{"compound": "orthorhombic Ca2Pd2CoNiP4", "space_group": "C222", "method": "PET-OMat-S (machine-learned potential)", "formation energy [eV per atom]": -0.8}
{"compound": "rhombohedral Li2Ga2S3Se", "space_group": "R3m", "method": "optB88-vdW", "remark": "doubtful: it includes the strain energy of another functional's geometry", "formation energy [eV per atom]": -0.6}